formula	symmetry	case	theory	remark	result
GaAl2BN4	I-42m	-	PBEsol+D3(BJ)	-	formation energy -1.1 eV per atom
CaNi2Si	Pmmn	on the lattice of BaNi2Si	GGA-PBEsol	without LO-TO splitting	highest zone-center phonon 376 cm⁻¹